DFT results

B on Si's site next to Sc on Si's site in 4H-SiC [P63mc] (4H polytype, charge -1, spin 1/2, on the hexagonal site of Si and the quasi-cubic site of Si, about Cs symmetry, nucleus: C with 1 B at 1.69 Å, 2 Si at 1.88 Å and 1 Sc at 2.15 Å, with the most spin) was studied in DD-PBE0 on HSE06 geometries, where its ¹³C isotropic hyperfine parameter a$_{iso}$ equals 67.3 MHz, its dipolar part of the ¹³C hyperfine interaction, (A∥ − A$_{iso}$)/2 equals 54.7 MHz and its local spin population from Voronoi analysis equals 0.571 electrons.
Within r2SCAN on HSE06 geometries, a substitutional Ni dopant (NiC) in carbon [Fd-3m, #227] (charge +1, spin 1/2, about C2v symmetry, nucleus: C with 4 C at 1.52 to 1.55 Å, 3.91 Å from the atom with the most spin, mean of 2 alike) (remark: in a test radical the isotropic part was over 25% off the all-electron value) is found to have a ¹³C isotropic hyperfine parameter a$_{iso}$ of 26.0 MHz and a dipolar part of the ¹³C hyperfine interaction, (A∥ − A$_{iso}$)/2 of 4.23 MHz.